Computed values

formula & space group & system & method & result & experiment \\
\hline
V5CrGa3N3 & C2/m & u: 5.5, double counting: following, bands: r2scan, kelvin: 600 & r2SCAN+DMFT at 600 K with U = 5.5 eV, paramagnetic & paramagnet's gap by DMFT 0.0 eV; paramagnet's largest lasting local moment along one axis by DMFT 1.59 μB; largest instantaneous local moment along one axis by DMFT 2.48 μB & - \\
ScC$_{3}$N$_{5}$ & P-6 & - & r2SCAN+rVV10 & computed least direct gap 1.53 eV & - \\
PmTaBr$_{8}$ & P-1 & - & r2SCAN+rVV10 & volume 33.4 Å³ per atom & - \\
IrSi & P213 & (110) surface & r2SCAN meta-GGA & surface energy 1.61 J/m² & - \\
ScTa$_{3}$ & P4/mmm & - & r2SCAN meta-GGA & volume 19.8 Å³ per atom & - \\
ScMg$_{3}$Pd$_{4}$BiTe$_{3}$ & P-43m & - & r2SCAN+rVV10 & bulk modulus 88 GPa & - \\
Nb$_{3}$CoC$_{3}$ & P4/mmm & - & r2SCAN meta-GGA & volume 11.4 Å³ per atom & - \\
Sr$_{2}$YBiSe$_{5}$ & P-1 & - & r2SCAN meta-GGA & magnetic moment 0.00 μB per atom & - \\
Ni3IrO6 & R3 & - & r2SCAN+U & formation energy -1.07 eV per atom & - \\
Cu$_{3}$SiO$_{5}$ & Cmmm & - & r2SCAN meta-GGA & largest atomic moment 0.63 μB; magnetisation 0.00 T; lead of parallel spins over the best other order -33 meV per magnetic atom & - \\
NiAl$_{2}$(P$_{2}$S$_{6}$)S$_{2}$ & C2/m & - & r2SCAN+rVV10 & shear modulus 21 GPa; Young's modulus 52 GPa & - \\
V2MoO7 & Cm & - & r2SCAN+U+rVV10 & volume 11.9 Å³ per atom & - \\
Be$_{19}$B$_{2}$C$_{9}$ & P6$_{3}$mc & - & DFT (PBEsol) & formation energy -0.21 eV per atom & - \\
Li$_{2}$Ca$_{3}$LaNi$_{2}$N$_{4}$ & P-4 & - & r2SCAN meta-GGA & density 3.98 g/cm³; energy above competing phases 43 meV/atom; cohesive energy 4.29 eV/atom; states at Fermi level 0.47 per eV per atom & - \\
Co$_{2}$Sb$_{2}$O$_{5}$ & P2$_{1}$/c & - & r2SCAN+U+rVV10 & formation energy -1.30 eV per atom & - \\
Fe2Ga3Al5 & P4/nmm & - & r2SCAN meta-GGA & volume 14.7 Å³ per atom & - \\
Cr$_{2}$RuSb$_{6}$ & P2$_{1}$/c & - & r2SCAN+rVV10 & volume 22.3 Å³ per atom & - \\
BaTi$_{3}$Ga$_{5}$ & P4/mmm & - & r2SCAN meta-GGA & computed band gap 0.00 eV & - \\
LiB$_{3}$O$_{2}$N$_{2}$ & P-4m2 & - & r2SCAN meta-GGA & magnetic moment 0.00 μB per atom & - \\
BaMgVF$_{6}$ & Cccm & - & r2SCAN+U & formation energy -3.66 eV per atom & - \\
W$_{2}$S$_{3}$ & P2$_{1}$/m & spin-paired calculation & r2SCAN+rVV10 & volume 16.4 Å³ per atom & - \\
Zr2TiO6 & P21/c & - & r2SCAN+rVV10 & density 5.40 g/cm³; energy above competing phases 15 meV/atom; cohesive energy 7.42 eV/atom & - \\
RbCr$_{2}$OsO$_{6}$ & P6$_{3}$22 & - & r2SCAN with spin-orbit coupling, self-consistent & self-consistent anisotropy constant K in r2SCAN 14.05 MJ/m³; self-consistent anisotropy energy per magnetic atom in r2SCAN 4.559 meV & - \\
vanadium pentoxide & Pnma & - & r2SCAN+rVV10 & density 3.49 g/cm³; energy above competing phases 20 meV/atom; cohesive energy 5.93 eV/atom & V2O5 (Pmmn): cohesive energy = 5.68 eV per atom (atomization enthalpy at 298 K, from measured heats, thermochemical cycle); V2O5 (rhombic, Pmmn): density = 3.357 g/cm³ (291 K) \\